DFT results

Compound	Case	Method	Remark	Result
Si vacancy with added H near the interface of HfO2/SiO2 on Si(001)	3.0 Å beneath the top (001) surface of Si in contact with SiO2, interface 1	HISS	one site in one model; the same calculation in HSE06 missed its lab check	(+1/0) charge transition level above the Si VBM 0.26 eV; (0/-1) charge transition level above the Si VBM 1.12 eV
As on Si's site near the interface of Si4O5N2 on Si(001)	1.6 Å into the amorphous Si4O5N2 from interface 2, at a site bonded to 1 N + 3 O	TASK	one site in one model; includes a wider rearrangement of the stack; the same calculation in HSE06 missed its lab check	(0/-1) charge transition level above the Si VBM 0.90 eV
Si vacancy near the interface of nitrided SiO2 on Si(110)	2.7 Å from interface 1 into the Si, bonded to 4 Si atoms	r2SCAN meta-GGA	one site in one model; one charge is only metastable; the defect moves or rebonds away from this site; includes a wider rearrangement of the stack; its rebonding leaves an atom further out short of a bond; the same calculation in HSE06 missed its lab check	(0/-1) charge transition level above the Si VBM 0.87 eV
N vacancy with added H near the Si3N4/Si(001) interface	within non-crystalline Si3N4, 0.3 Å from interface no. 1	r2SCAN meta-GGA	one site in one model; a metastable level in HSE06; the defect moves or rebonds away from this site; includes a wider rearrangement of the stack; its depth differs with its charge; the same calculation in HSE06 missed its lab check	(+1/0) charge transition level above the Si VBM 0.44 eV
interstitial O near the interface of Hf0.5Zr0.5O2/SiO2 on Si(001)	0.6 Å into the Si from interface 1, the upper (001) face of Si against SiO2, bonded to 2 Si at charge 0, bonded to 2 Si at charge -2	HISS	one site in one model; one charge is only metastable; its rebonding leaves an atom further out short of a bond; the defect moves or rebonds away from this site; not converged with the cell's size; its depth differs with its charge; the same calculation in HSE06 missed its lab check	(0/-1) charge transition level above the Si VBM 2.26 eV; (0/-2) charge transition level above the Si VBM 1.72 eV
interstitial O near the Si(001)/Al2O3 interface	Al2O3 on the lower Si(001) face, interface 2, 1.9 Å into the Si, bonded to 2 Si for q = 0, to 2 Si for q = -2	HISS	one site in one model; a metastable level in HSE06; its rebonding leaves an atom further out short of a bond; its depth differs with its charge; the same calculation in HSE06 missed its lab check	(0/-1) charge transition level above the Si VBM 1.40 eV
interstitial H near the interface of ZrO2/SiO2 on Si(001)	2.4 Angstrom into the amorphous ZrO2 layer from interface 2, the first SiO2–ZrO2 interface, bonded to 1 O at charge +1, to 2 Zr at charge -1	HISS	one site in one model; one charge is only metastable; the H stays a proton, with its electrons on the stack's own atoms; not converged with the cell's size; the same calculation in HSE06 missed its lab check	(+1/0) charge transition level above the Si VBM 1.45 eV
interstitial O near the Si(001)/HfO2 interface	0.5 Å into the amorphous HfO2 from interface 1, the upper (001) face of Si against HfO2, bonded to 1 Hf + 2 Si at charge 0, bonded to 1 Hf + 1 Si at charge -2	r2SCAN meta-GGA	one site in one model; one charge is only metastable; includes a wider rearrangement of the stack; the defect moves or rebonds away from this site; not converged with the cell's size; the same calculation in HSE06 missed its lab check	(0/-2) charge transition level above the Si VBM 1.30 eV